First-principles data

PbGeAs₂ (P3m1, #156) by PBE+D3(BJ) -> enthalpy of formation 0.1 eV/atom